DFT results

* O vacancy with added NH near the interface of SiO2 on the polar faces of 4H-SiC, 0.7 Å into the amorphous SiO2 from interface 2, the C face, (000-1), of 4H-SiC against SiO2: r2SCAN (remark: one site in one model; not checked against measurements) passivation reaction energy (negative if exothermic) exchanging atoms with N2 molecules and H2 molecules (Fermi level at mid-gap of 4H-SiC) -1.50 eV, passivation reaction energy (negative if exothermic) from NH3, releasing H2 (Fermi level at mid-gap of 4H-SiC) -0.51 eV